FeSnPb2O6 [R3] by rev-vdW-DF2 (remark: doubtful: it includes the strain energy of another functional's geometry) → mixing energy relative to FePbO$_{3}$ and SnPbO$_{3}$ in the R-3 structure 38.14 meV atom⁻¹